Simulation summary

Formula  Symmetry  Case  Theory  Remark  Result  measured
monoclinic Se1 Te2  #5  Se-site Bi, 1 in 8  PBEsol  -  a-axis lattice constant 7.323 Å; cell parameter along the b axis 4.287 Å; c-axis lattice parameter 5.672 Å; mean dopant–neighbour distance over the 2 closest atoms 2.961 Å; per-atom volume change ΔV/V0 2.348 %  -
tetragonal Ge2 Hf1 O8 Zr1  #82  Ge-site Si (site 2 of 2), 1 in 4  r²SCAN  doubtful: it includes the strain energy of another functional's geometry  substitution energy E_sub -3.2 eV  -
Co  -  (111) film, about 14 Å thick, with Pt for the outermost Co  PBE  -  work function Φ 5.3 eV  -
alpha-quartz SiO₂  -  neutral Si vacancy defect, 27-atom cell  HSE06@PBE  -  theoretical widest band gap in the vicinity of the Fermi level 3.722 eV; theoretical HOMO-LUMO gap 0.840 eV; net spin magnetic moment per cell 4 μB; largest atomic spin magnetic moment 0.609 μB  undoped SiO2 (quartz, P3121): band gap 9.0 eV (approximate)
orthorhombic B2 Nb1 Ti1  #38  Nb-site Mo, 1 in 7  r²SCAN  -  a-axis lattice constant 3.094 Å; cell parameter along the b axis 3.266 Å; c-axis lattice parameter 8.614 Å; mean dopant–neighbour distance over the 7 closest atoms 2.388 Å; per-atom volume change ΔV/V0 -1.040 %  -
(110)-oriented tetragonal Co1 Mn2 Ni1 surface  #123  8.1 Å film  LDA  -  density of states within about 0.2 eV of the Fermi energy 1.229 states/eV per atom; degree of spin polarisation around EF 38.34 %; largest atomic spin magnetic moment 3.315 μB  -
BiSb3S2Te4  Cm  (010) surface, 4.2 Å film  PBE  -  E_vac − E_CBM 3.2 eV  -
PdNiGe2  Pmn21  (100) surface, 7.0 Å film  PBE  doubtful: it includes the strain energy of another functional's geometry  surface energy γ 1.2 J/m2  -
(001)-oriented cubic Mn1 S2 surface  #205  5.5 Å film  LDA  -  largest atomic spin magnetic moment 3.045 μB  -
monoclinic S1 Se7 W4  #6  -  r²SCAN+rVV10  -  theoretical widest band gap in the vicinity of the Fermi level 1.089 eV; theoretical HOMO-LUMO gap 1.089 eV  -
rhombohedral Ge1 N2 Zn1  #160  neutral Ge vacancy defect, under -0.8% of biaxial strain in the (0001) plane (on the ordered crystal's own axes), 28-atom cell, from the pure elements  PBEsol  -  formation enthalpy 4.8 eV  -
HfMoCN  P3m1  neutral Hf-on-Mo antisite, 36-atom cell  PBEsol  -  density of states within about 0.4 eV of the Fermi energy 0.407 states/eV per atom  -
(100)-oriented monoclinic Co1 Ge1 Ni1 Si1 surface  #4  4.5 Å film  PBEsol  -  density of states within about 0.2 eV of the Fermi energy 0.616 states/eV per atom  -
(100)-oriented orthorhombic O2 Zr1 surface  #29  10.5 Å film  r²SCAN  -  VBM depth below vacuum 7.6 eV  -
tetragonal Co5 Pd1 Pt4  #123  -  MACE-MPA-0 (machine-learned potential)  -  Voigt–Reuss–Hill shear modulus 106.5 GPa; Young's modulus (Voigt–Reuss–Hill average) 275.7 GPa; elastic tensor component C11 410.5 GPa; elastic tensor component C12 100.7 GPa; elastic tensor component C13 173.9 GPa; elastic tensor component C33 291.7 GPa  -
(110)-oriented tetragonal Cr1 Si2 surface  #139  4.3 Å film  SevenNet-l3i5 (machine-learned potential)  -  surface energy γ 1.7 J/m2  -
Ta  -  (111) film, about 10 Å thick, with Ti for the outermost Ta  PBE  -  ⟨dNN⟩ 2.721 Å; vertical distance between the top and bottom atoms 9.136 Å; substituent–host NN distance in the slab 2.652 Å  -
(110)-oriented B1 ScS surface  -  14.6 Å film  PBEsol  -  density of states within about 0.2 eV of the Fermi energy 0.568 states/eV per atom  -
(110)-oriented tetragonal Mg1 O2 Zn1 surface  #123  10.6 Å film  PBE+D3  -  VBM depth below vacuum 4.6 eV  -
Mo1 Nb1 S4  -  ultrathin sheet  PBEsol  -  work function Φ 6.1 eV  -
InGaAlAs3  Pm  -  PBE+D3  -  theoretical energy gap 0.4 eV  -
(11-20)-oriented rhombohedral Al2 C1 Te1 surface  #160  9.1 Å film  r²SCAN  -  VBM depth below vacuum 4.5 eV  -
(11-20)-oriented rhombohedral In1 N4 Sc3 surface  #166  6.5 Å film  LDA  -  VBM depth below vacuum 4.1 eV  -
monoclinic S1 Se3 Si2  #5  -  r²SCAN  doubtful: it includes the strain energy of another functional's geometry  mixing enthalpy with respect to I-42d SiS₂ and I-42d SiSe₂ 5.420 meV/atom  -
In3GaAs2Sb2  Pm  neutral In vacancy (site 1 of 3), 32-atom cell, from the pure elements  PBEsol  -  formation enthalpy 1.5 eV  -
monoclinic Ge2 O6 Sn1  #5  -  PBE  -  electron effective mass m* 0.49 m₀  -
monoclinic Mo1 Se1 Te3 W1  #11  ultrathin sheet, 2 layers  HSE06@PBE  -  VBM depth below vacuum 5.0 eV  -
cubic CoZrF₆  -  -  optB88-vdW  -  density of states within about 0.4 eV of the Fermi energy 0.512 states/eV per atom; degree of spin polarisation around EF -100 %; largest atomic spin magnetic moment 2.684 μB  -
orthorhombic C3 Hf1 N1 Zr3  #38  -  PBEsol  -  density of states within about 0.4 eV of the Fermi energy 0.199 states/eV per atom  -
Mn1 Pt1 S2 Se2  -  ultrathin sheet  HSEsol  -  VBM depth below vacuum 6.0 eV  -
trigonal Co1 Ni2 Si6  #164  neutral Si antisite on the Ni site, 36-atom cell  PBE  -  density of states within about 0.4 eV of the Fermi energy 0.277 states/eV per atom  -
tetragonal Ge1 O1  #129  ultrathin sheet, 5 layers  rev-vdW-DF2  -  VBM depth below vacuum 5.0 eV  -